| crystal | theory | remark | result |
|---|---|---|---|
| amorphous Si0.69P0.16B0.15O2.005 | r2SCAN+rVV10 | a learned potential made the glass; the cells have voids | optical dielectric constant 2.13; zero-frequency dielectric constant 3.95 |
| amorphous Mo49Zr51 | DFT-r2SCAN | a learned potential made the glass | cv (harmonic, 100 K) 0.186 kJ/(kg K); cv (harmonic, 150 K) 0.225 kJ/(kg K); cv (harmonic, 200 K) 0.242 kJ/(kg K); cv (harmonic, 250 K) 0.250 kJ/(kg K); cv (harmonic, 300 K) 0.255 kJ/(kg K); cv (harmonic, 400 K) 0.260 kJ/(kg K) |